Computed values

Compound; Symmetry; Method; Minimum distance from C to its nearest neighbors [Å]; Maximum first-shell bond length around carbon [Å]
MoW4C5; Cm, No. 8; r2SCAN; 2.195; 2.205
GeSi9C2; Pm; PBEsol; 1.914; 2.051
Si8GeCSn6; Cm, No. 8; PBE; 2.006; 2.355
Si6C5Ge; Cm, No. 8; PBEsol; 1.879; 2.003
SnSi6C3; Cm; r2SCAN; 1.693; 1.933
WTa3Hf2C6; C2, No. 5; PBE; 2.220; 2.287
Sn2Si4C5Ge; Pm, No. 6; PBE; 1.879; 2.222
monoclinic Nb6C5; C2/m, No. 12; PBE; 2.115; 2.275
Si3C2Ge; Cm, No. 8; PBEsol; 1.873; 2.096
TiSiC2; Cm, No. 8; PBE; 1.862; 2.081
SnSi5C6; C2, No. 5; r2SCAN; 1.881; 2.129
Si2GeC; Cm, No. 8; PBEsol; 1.898; 2.030
GeSi9C4; Cm, No. 8; r2SCAN; 1.896; 2.053
W3Ta2ZrC6; Cm, No. 8; PBE; 2.098; 2.363
Hf2CN; C2/m, No. 12; PBEsol; 2.221; 2.298
Ge2COS; Cc; PBE; 1.867; 1.893
Hf4Zr4C3N5; Cm; PBEsol; 2.253; 2.311
Si4C; C2/m, No. 12; PBEsol; 1.891; 1.999
MoZr2HfC2N2; Cm, No. 8; r2SCAN; 2.206; 2.444
Si2CO6; C2, No. 5; LDA; 1.377; 1.381
SnSi3CGe3; Cm; PBE; 1.912; 1.920
SrC2N2S2; C2/c, No. 15; PBEsol; 1.188; 1.188
TiCrCN; Cm, No. 8; PBEsol; 2.021; 2.112
Fe2Co2BC; Pm; PBEsol; 1.864; 1.919